Calculated properties

Within r2SCAN-D4/SMD//B3LYP-D4, the aqueous cleavage of the Si-N bond of Si(NHSiH3)2(OH)-NHSiH3 (a cluster model of silicon nitride) by water (helped by H2SO4) (3 further explicit waters, etchant at 1 mol/L, its parts already together, associative path) (remark: this method missed its lab check; the change with temperature is unreliable; ωB97M-V's Si-N barriers are far below those from measured etch rates) is found to have a base-10 logarithm of the per-bond Eyring rate in s⁻¹ at 80 °C and a pre-associated etchant concentration of 1 mol L⁻¹ of 5.9 and a base-10 logarithm of the per-bond Eyring rate in s⁻¹ at 160 °C and a pre-associated etchant concentration of 1 mol L⁻¹ of 5.6.

Within r2SCAN-D4/SMD//B3LYP-D4, the aqueous Si–O cleavage reaction between NH2OH (reacting at its O site) and Si(OH)2F-OSiH3 (a molecular model of SiO2) (explicit solvation by 3 further H2O, 1 mol dm⁻³ etchant, by an associative mechanism) (remark: this method missed its lab check; the change with temperature is unreliable) is found to have a log10 k (Eyring, per bond, k in s⁻¹, 80 °C, 1 M etchant) of 0.8.

Within r2SCAN-D4/SMD//B3LYP-D4, the splitting of the Si–O linkage of SiF3-OSi(NH2)3 (a molecular model of silicon oxynitride) by a molecule of HF in aqueous media (explicit solvation by 3 further H2O, 1 mol dm⁻³ etchant, by an associative mechanism) (remark: this method missed its lab check; the change with temperature is unreliable) is found to have a log10 k (Eyring, per bond, k in s⁻¹, 80 °C, 1 M etchant) of 7.9.

Within LC-ωPBE-D3(BJ)/SMD//B3LYP-D4, the aqueous reaction between the OH⁻ anion and Si(CH2SiH3)F2-CH2SiH3 (a cluster analogue of SiC or SiCO) that breaks the Si–C linkage (explicit solvation by 3 further H2O, 1 mol dm⁻³ etchant, by an associative mechanism) (remark: this method missed its lab check; the change with temperature is unreliable) is found to have a log10 k (Eyring, per bond, k in s⁻¹, 80 °C, 1 M etchant) of -6.4.

Within LC-ωPBE-D3(BJ)/SMD//B3LYP-D4, the aqueous cleavage of the In-O bond of In(OH)2(H2O)-OSn(OH)3 (a cluster model of an oxide of In, Ga, Zn or Sn, such as IGZO or ITO) by acid hydrolysis with H3O⁺ (reactants plus 3 explicit H2O, etchant conc. 1 M, hydrolysis route) (remark: this method missed its lab check; the change with temperature is unreliable; the metal has fewer neighbors than in many solids, so may react far more easily than its film; the metal may hold too few waters; ωB97M-V's barriers on metals are below measured ones; forms with a further bridge, which can be much lower, were left out) is found to have a log10 k (Eyring, per bond, k in s⁻¹, 80 °C, 1 M etchant) of 4.9 and a log10 k (Eyring, per bond, k in s⁻¹, 160 °C, 1 M etchant) of 6.0.

Ge(OH)2F-OSiH3 + H2O (aqueous Ge–O cleavage, SiGe oxide cluster model) (associative reaction in pure water with 3 more waters included explicitly) was studied in PBE0-D3(BJ)/SMD//B3LYP-D4 (remark: this method missed its lab check; the change with temperature is unreliable), where its log10 of the Eyring rate constant per bond (s⁻¹) in pure water at 80 °C equals 7.7 and its log10 of the Eyring rate constant per bond (s⁻¹) in pure water at 160 °C equals 7.1.

Within ωB97M-V/C-PCM//B3LYP-D4, water attack that cleaves the Zr–N bond of the oxidized zirconium nitride surface model Zr(OH)3-NH2 in an aqueous medium (hydrolysis in pure water, 3 additional explicit water molecules) (remark: this method missed its lab check; the change with temperature is unreliable; the metal has fewer neighbors than in many solids, so may react far more easily than its film; the metal may hold too few waters; ωB97M-V's barriers on metals are below measured ones) is found to have a log10 of the Eyring rate constant per bond (s⁻¹) in pure water at 80 °C of 4.8 and a log10 of the Eyring rate constant per bond (s⁻¹) in pure water at 160 °C of 6.2.

F⁻ attack on a Si(OSiH3)F2-OSiH3 cluster representing SiO2 with Si–O bond rupture in aqueous medium (explicit solvation by 3 further H2O, 1 mol dm⁻³ etchant, by an associative mechanism) was studied in ωB97M-V/C-PCM//B3LYP-D4 (remark: this method missed its lab check; the change with temperature is unreliable), where its log10 k (Eyring, per bond, k in s⁻¹, 80 °C, 1 M etchant) equals 3.3.

Within r2SCAN-D4/SMD//B3LYP-D4, Si-Si bond cleavage in SiH2(OH)-SiH2OH (a cluster model of silicon) by F⁻ in aqueous solution (explicit solvation by 3 further H2O, 1 mol dm⁻³ etchant, by an associative mechanism) (remark: this method missed its lab check; the change with temperature is unreliable) is found to have a log10 k (Eyring, per bond, k in s⁻¹, 80 °C, 1 M etchant) of 1.9.

Within LC-ωPBE-D3(BJ)/SMD//B3LYP-D4, the aqueous cleavage of the In-O bond of [In(OH)3-OSi(OH)3]⁻ (a cluster model of a silicate of In) by water (hydrolysis in pure water, 3 additional explicit water molecules) (remark: this method missed its lab check; the change with temperature is unreliable; the metal has fewer neighbors than in many solids, so may react far more easily than its film; the metal may hold too few waters; ωB97M-V's barriers on metals are below measured ones; forms with a further bridge, which can be much lower, were left out) is found to have a log10 of the Eyring rate constant per bond (s⁻¹) in pure water at 80 °C of 7.7 and a log10 of the Eyring rate constant per bond (s⁻¹) in pure water at 160 °C of 6.8.

Within r2SCAN-D4/SMD//B3LYP-D4, the aqueous Si–O cleavage reaction between NH2OH (reacting at its O site) and Si(OSiH3)(OH)2-OSiH3 (a molecular model of SiO2) (explicit solvation by 3 further H2O, 1 mol dm⁻³ etchant, by an associative mechanism) (remark: this method missed its lab check; the change with temperature is unreliable) is found to have a log10 k (Eyring, per bond, k in s⁻¹, 80 °C, 1 M etchant) of -0.9.

Within ωB97M-V/C-PCM//B3LYP-D4, the aqueous cleavage of the In-O bond of In(OH)2(H2O)-OSn(OH)3 (a cluster model of an oxide of In, Ga, Zn or Sn, such as IGZO or ITO) by H2O2 (keeping its O-O bond) (extra explicit waters: 3, etchant: 1 M, path: new group binds to the metal first) (remark: this method missed its lab check; the change with temperature is unreliable; the metal has fewer neighbors than in many solids, so may react far more easily than its film; the metal may hold too few waters; ωB97M-V's barriers on metals are below measured ones; forms with a further bridge, which can be much lower, were left out) is found to have a log10 k (Eyring, per bond, k in s⁻¹, 80 °C, 1 M etchant) of 4.8.